Computed values

1. wurtzite aluminum nitride, complex formed by Ti substituting for Al and Y substituting for Al, charge 0, spin 1/2, about Cs symmetry, nucleus: N with 3 Al at 1.90 to 1.92 Å, 1 Ti at 2.05 Å and 1 Y at 2.90 Å, 2.05 Å from the atom with the most spin: r2SCAN on HSE06 geometries (remark: in a test radical the isotropic part was over 25% off the all-electron value) ¹⁴N Fermi contact hyperfine constant -0.82 MHz, axial part b of the ¹⁴N hyperfine interaction (A∥ = a_iso + 2b) 1.56 MHz
2. wurtzite GaN [P63mc], Ca on Ga's site next to P on N's site, charge 0, spin 1/2, about C3v symmetry, nucleus: N with 3 Ga at 1.88 to 1.91 Å and 1 Ca at 2.18 Å, 3.56 Å from the atom with the most spin, mean of 3 alike: PBEsol on HSE06 geometries ¹⁴N Fermi contact hyperfine constant 0.80 MHz, axial part b of the ¹⁴N hyperfine interaction (A∥ = a_iso + 2b) 1.46 MHz, quadrupolar coupling constant C_Q for nitrogen-14 -2.80 MHz, atomic spin population (Voronoi partitioning) 0.028 electrons
3. hexagonal boron nitride, complex formed by antisite B on the N sublattice and antisite N on the B sublattice, at the measured lattice, charge -1, spin 1/2, about C1 symmetry, nucleus: N with 2 B at 1.38 to 1.45 Å and 1 N at 1.42 Å, part of the defect, 2.61 Å from the atom with the most spin: DFT-HSE06 (remark: this charge is never the stable one) ¹⁴N Fermi contact hyperfine constant 0.14 MHz, axial part b of the ¹⁴N hyperfine interaction (A∥ = a_iso + 2b) 2.21 MHz, quadrupolar coupling constant C_Q for nitrogen-14 5.50 MHz, η_Q 0.02, atomic spin population (Voronoi partitioning) 0.040 electrons, atomic s spin population ρ_s (PAW sphere) 0.001 electrons
4. β-Si3N4 [P63/m], Hf on Si's site next to Si on N's site, charge -2, spin 1/2, on the N site with 3 Si at a mean 1.74 Å, about C1 symmetry, nucleus: N with 3 Si at 1.70 to 1.81 Å, 4.16 Å from the atom with the most spin: PBEsol on HSE06 geometries ¹⁴N Fermi contact hyperfine constant 16.7 MHz, axial part b of the ¹⁴N hyperfine interaction (A∥ = a_iso + 2b) 1.84 MHz, quadrupolar coupling constant C_Q for nitrogen-14 -2.07 MHz, atomic spin population (Voronoi partitioning) 0.048 electrons
5. monoclinic hafnium oxide, complex formed by N substituting for O and Zr substituting for Hf, charge +2, spin 1/2, on the O site with 3 Hf at a mean 2.08 Å, about C1 symmetry, nucleus: N with 1 O at 1.38 Å, 1 Zr at 2.15 Å and 1 Hf at 2.24 Å, part of the defect and with the most spin: DFT-HSE06 ¹⁴N Fermi contact hyperfine constant 34.1 MHz, axial part b of the ¹⁴N hyperfine interaction (A∥ = a_iso + 2b) 40.1 MHz, quadrupolar coupling constant C_Q for nitrogen-14 -6.93 MHz, η_Q 0.52, atomic spin population (Voronoi partitioning) 0.780 electrons, atomic s spin population ρ_s (PAW sphere) 0.022 electrons
6. alpha-quartz GeO2 [P3121], N on O's site next to N on O's site, charge -1, spin 1/2, about C1 symmetry, nucleus: N with 2 Ge at 1.81 Å, part of the defect and with the most spin: DD-PBE0 on HSE06 geometries (remark: this charge is never the stable one) ¹⁴N Fermi contact hyperfine constant 30.0 MHz, axial part b of the ¹⁴N hyperfine interaction (A∥ = a_iso + 2b) 40.5 MHz, quadrupolar coupling constant C_Q for nitrogen-14 -4.03 MHz, atomic spin population (Voronoi partitioning) 0.879 electrons
7. 4H-silicon carbide [P6_3mc], complex formed by Be substituting for Si and N substituting for C, 4H polytype, charge 0, spin 1/2, on the hexagonal site of C and the hexagonal site of Si, about Cs symmetry, nucleus: N with 3 Si at 1.85 Å and 1 Be at 1.89 Å, part of the defect, 3.25 Å from the atom with the most spin: DFT-HSE06 ¹⁴N Fermi contact hyperfine constant 0.23 MHz, axial part b of the ¹⁴N hyperfine interaction (A∥ = a_iso + 2b) 0.59 MHz, quadrupolar coupling constant C_Q for nitrogen-14 -1.17 MHz, η_Q 0.08, atomic spin population (Voronoi partitioning) 0.009 electrons, l = 1 component of the spin population in the atom's PAW sphere 0.006 electrons
8. HZO (HfZrO4) [Pc], complex formed by F substituting for O and N substituting for O, polar orthorhombic phase, Hf and Zr in alternate (001) planes, charge -1, spin 1/2, on the O site with 1 Hf and 2 Zr at a mean 2.11 Å and the O site with 2 Hf and 2 Zr at a mean 2.19 Å, about C1 symmetry, nucleus: N with 2 Zr at 2.09 to 2.21 Å and 2 Hf at 2.11 to 2.17 Å, part of the defect, 4.65 Å from the atom with the most spin: DD-PBE0 on HSE06 geometries ¹⁴N Fermi contact hyperfine constant -0.03 MHz, axial part b of the ¹⁴N hyperfine interaction (A∥ = a_iso + 2b) 0.03 MHz, quadrupolar coupling constant C_Q for nitrogen-14 0.66 MHz, atomic spin population (Voronoi partitioning) 0.000 electrons